Simulation summary

## GeSc₂Se₂Te₂ in Imm2
PET-MAD-S 1.6 (machine-learned potential) results
atomic volume: 26.8 Å³/atom

## MgO in Fm-3m, (110) surface, 10.4 Å film
RPBE+D3 results
VBM depth below vacuum: 4.50 eV
experiment: MgO (Fm-3m): ionisation energy = 6.7 eV (MIES)

## LaScNb2O8 in C2
LDA results
GH: 57.94 GPa
E_VRH: 155.8 GPa
Poisson's ratio (Hill): 0.344
isotropic aggregate VP: 6.474 km s⁻¹
polycrystalline shear wave velocity: 3.155 km s⁻¹
Debye temperature from elastic constants: 463.1 K

## δ-HfN, neutral hafnium-site vacancy (V_Hf), simulation box of 32 atoms
r²SCAN results
electronic DOS in a window of about ±0.4 eV centered on the Fermi energy: 0.280 states/eV per atom

## ordered Ba₀.₂₅Sr₀.₇₅S in Pm-3m
PBE+D3 results
remark: doubtful
effective mass of electrons: 0.42 m₀

## ordered Ge₀.₈Si₀.₂ in C2/m, (100) surface, H-capped slab of thickness 17.1 Å
LDA results
remark: doubtful: the cell's symmetry or starting geometry may have kept it from a lower structure
theoretical bandgap: 0.69 eV
experiment: bulk Ge0.8Si0.2 (alloy, Fd-3m): band gap = 0.86 eV (single crystal)

## LaRhSn in P-62m
r²SCAN results
remark: doubtful: it includes the strain energy of another functional's geometry
formation enthalpy: -0.94 eV per atom

## cubic BaSnO3 in Pm-3m, Au substituting for Ba, 12.5% Au
r²SCAN results
remark: doubtful: the result may have an error that comes from the set-up or the analysis
mean dopant–neighbour distance over the 12 closest atoms: 2.905 Å